First-principles data

PBEsol run on K2LiIrCl6 (space group I4/m, #87) (remark: without LO-TO splitting) finished: maximum zone-center phonon frequency (no LO-TO splitting) = 334 cm⁻¹
PBEsol run on Al5N3P2 (space group R3m, #160) (remark: without LO-TO splitting) finished: maximum zone-center phonon frequency (no LO-TO splitting) = 710 cm⁻¹
optB88-vdW run on HfTe2 (space group R-3m) (remark: without LO-TO splitting) finished: maximum zone-center phonon frequency (no LO-TO splitting) = 182 cm⁻¹
PET-OMat-S (machine-learned potential) run on PbZn3Se3Te (space group P3m1), on the lattice of CdZn3Se3Te (remark: without LO-TO splitting) finished: maximum zone-center phonon frequency (no LO-TO splitting) = 219 cm⁻¹
SevenNet-l3i5 (machine-learned potential) run on YNiAuZn (space group R3m, #160), +0.75% (0001) biaxial strain (remark: without LO-TO splitting) finished: maximum zone-center phonon frequency (no LO-TO splitting) = 189 cm⁻¹
rVV10 run on SnSbTe3 (space group P21/m, #11) (remark: without LO-TO splitting) finished: maximum zone-center phonon frequency (no LO-TO splitting) = 152 cm⁻¹
r2SCAN run on ordered ScZr0.5Ti0.5Cu4 (space group I4/mmm, #139) (remark: without LO-TO splitting) finished: maximum zone-center phonon frequency (no LO-TO splitting) = 281 cm⁻¹
r2SCAN run on ordered Cd0.25Hg0.75Se (space group I-42m, #121) (remark: without LO-TO splitting) finished: maximum zone-center phonon frequency (no LO-TO splitting) = 182 cm⁻¹